DFT results

We ran r²SCAN on a slab cut parallel to the (001) plane of Ag4Cu5 (thickness ≈ 12 Å, indexed as {531} in the underlying cubic cell) and found that its electronic density of states near the Fermi level (within about 0.2 eV) is 0.293 states/eV per atom.

When a (101) film of Zr6C2N (about 10 Å thick ({301} on the underlying tetragonal axes)) is calculated with r²SCAN, the electronic density of states near the Fermi level (within about 0.2 eV) is 0.673 states/eV per atom.

We ran LDA on rhombohedral Ir2PdY4 (space group R-3m, No. 166) and found that its electronic density of states near the Fermi level (within about 0.2 eV) is 0.511 states/eV per atom.

We ran PBEsol on CsCl-type CaHg (space group Pm-3m, No. 221) and found that its electronic density of states near the Fermi level (within about 0.2 eV) is 0.588 states/eV per atom and its mean Fermi velocity ⟨vF⟩ is 7.588 10⁵ m/s.

We ran PBEsol on the (110) surface of IrNi5Zn4 (space group P4/mmm) (7.4 Å film) and found that its electronic density of states near the Fermi level (within about 0.2 eV) is 0.723 states/eV per atom.

When the (100) face of tetragonal AuPt2 (space group I4/mmm, No. 139) (film thickness 7.0 Å) is calculated with HSE06, the electronic density of states near the Fermi level (within about 0.2 eV) is 0.717 states/eV per atom.

We ran r²SCAN on the (010) surface of La2AgSi2 (space group C2/m) (4.4 Å film) and found that its electronic density of states near the Fermi level (within about 0.2 eV) is 0.707 states/eV per atom.

We ran HSE06 on orthorhombic Ga2SrZn (space group Cmcm, No. 63) and found that its electronic density of states near the Fermi level (within about 0.2 eV) is 0.282 states/eV per atom.